| Crystal | Space group | System | Functional | Remark | Result |
|---|---|---|---|---|---|
| rutile titania | P42/mnm | iron-for-titanium substitution, charge -2, spin 2, about D2h symmetry, nucleus: Fe with 6 O at 2.04 to 2.10 Å, part of the defect and with the most spin | r²SCAN on HSE06 geometries | transition-metal guests' couplings missed their lab check; the orbital term is left out, and may be large | isotropic ⁵⁷Fe hyperfine coupling a -19.0 MHz; axial ⁵⁷Fe hyperfine coupling b (A∥ = a + 2b) 4.14 MHz |
| defect complex V_O + 2 H near the heterointerface of an amorphous Al2O3 film on amorphous InGaZn4O7 | - | in the amorphous Al2O3, 0.1 Å away from interface 1 | DFT (r2SCAN) | one site in one model; the passivant doesn't stay bonded at the defect; this method missed its lab check | O-H bond length (charge state +4) 0.985 Å; harmonic O-H stretch wavenumber (charge state +4) 3314 cm-1; anharmonic O-H stretch wavenumber (charge state +4) 2991 cm-1; harmonic O-D stretch wavenumber (charge state +4) 2413 cm-1; anharmonic O-D stretch wavenumber (charge state +4) 2244 cm-1 |